{"formula": "CrCdLiF6", "sg": "#163", "xc": "r2SCAN+U", "atomic volume [Å3/atom]": 11.9}
{"formula": "Zr3Hf2O10", "sg": "#12", "xc": "r2SCAN meta-GGA", "atomic volume [Å3/atom]": 10.9}
{"formula": "VInI3", "sg": "#148", "xc": "r2SCAN+rVV10", "density ρ [g/cm³]": 4.94, "atomisation energy per atom [eV atom⁻¹]": 3.02}
{"formula": "InCl", "sg": "R3m", "experiment": "InCl (P213): density = 4.19 g/cm³ (yellow form), cohesive energy = 2.95 eV per atom", "xc": "r2SCAN+rVV10", "density ρ [g/cm³]": 3.91, "E_compound − E_competing phases [meV/atom]": 131, "atomisation energy per atom [eV atom⁻¹]": 2.86}
{"formula": "CrCdCs2Cl6", "sg": "#139", "xc": "r2SCAN+rVV10", "net magnetization [μB/atom]": 0.40}
{"formula": "Mn3Cu4O8", "sg": "#12", "xc": "DFT (PBE)", "density ρ [g/cm³]": 5.47, "E_compound − E_competing phases [meV/atom]": 40, "atomisation energy per atom [eV atom⁻¹]": 4.52}
{"formula": "Ba2Sr3O5", "sg": "I4/mmm", "xc": "AFQMC on cohesion (against r2SCAN+rVV10)", "cohesive energy correction ΔE_coh from AFQMC [eV atom⁻¹]": -0.24}
{"formula": "Sc3Co", "sg": "Cmcm", "xc": "DFT (PBEsol)", "net magnetization [μB/atom]": 0.00}
{"formula": "Au2AgKSe2", "sg": "#13", "xc": "HSE06 hybrid DFT", "theoretical Eg (direct) [eV]": 2.58, "density ρ [g/cm³]": 6.27, "E_compound − E_competing phases [meV/atom]": -13}
{"formula": "Al3NaP2Se2", "sg": "#115", "xc": "r2SCANh", "net magnetization [μB/atom]": 0.00}
{"formula": "Au8Ca", "sg": "#162", "xc": "r2SCAN meta-GGA", "bulk modulus B0 [GPa]": 124}
{"formula": "K2PdSe2", "sg": "Immm", "xc": "HSE06 hybrid DFT", "theoretical Eg (direct) [eV]": 2.34}
{"formula": "Ba3NF3", "sg": "#221", "xc": "HSE06 hybrid DFT", "theoretical band-gap energy [eV]": 1.62}
{"formula": "BiIn5Mg2", "sg": "#123", "xc": "DFT (PBE)", "G [GPa]": 5, "Young modulus [GPa]": 15}
{"formula": "Ni3CuLi4O8", "sg": "#12", "xc": "r2SCAN+U", "density ρ [g/cm³]": 4.81, "E_compound − E_competing phases [meV/atom]": 29}
{"formula": "Ba3As2S8", "sg": "C2", "xc": "HSE06 under pressure (with r2SCAN's cells and pressures)", "volume deformation potential aV of the smallest direct HSE06 gap [eV]": 3.12}
{"formula": "Os3Sb2As4", "sg": "P21/c", "xc": "r2SCAN meta-GGA", "net magnetization [μB/atom]": 0.00}
{"formula": "RbAl(OH)4", "sg": "I-4", "xc": "r2SCAN+rVV10", "atomic volume [Å3/atom]": 11.8}
{"formula": "TaLuBa2O6", "sg": "#225", "xc": "G0W0 with the Bethe-Salpeter equation (from r2SCAN)", "theoretical optical bandgap at the G0W0/BSE level [eV]": 4.98, "G0W0-BSE energy of the first direct exciton [eV]": 4.98, "theoretical binding energy of the exciton associated with the optical gap [eV]": 0.58}
{"formula": "SnSrF4", "sg": "#129", "xc": "r2SCAN+rVV10", "E_exf per unit area [meV/Å^2]": 20.5, "single-layer E_vac − E_VBM (E_vac − EF for a metal) [eV]": 6.00, "total magnetic moment per area of an isolated single layer [μB per nm²]": 0, "theoretical ΔE (lowest direct gap − fundamental gap, free-standing 1L) [eV]": 0.41, "theoretical band gap shift of the free-standing single layer relative to the bulk [eV]": 0.79}
{"formula": "Cu2Sr2O5", "sg": "#123", "xc": "DFT (PBEsol)", "formation energy [eV atom⁻¹]": -1.60}
{"formula": "MnBeCl4", "sg": "#7", "xc": "r2SCAN+U", "formation energy [eV atom⁻¹]": -1.59}
{"formula": "Fe2BaN2", "sg": "#139", "xc": "r2SCAN meta-GGA", "net magnetization [μB/atom]": 0.00}
{"formula": "Bi2BaO4", "sg": "#12", "xc": "DFT (PBEsol)", "formation energy [eV atom⁻¹]": -1.67}